Calculated properties

compound  symmetry  method  magnetic moment [μ_B/atom]
MgNiO2  P-6m2  r2SCAN  0.50
MoRu2Co  P-6m2  PBEsol  0.34